With r2SCAN meta-GGA, we obtain for YHoN2 (R-3m) a formation enthalpy of -2.00 eV atom⁻¹.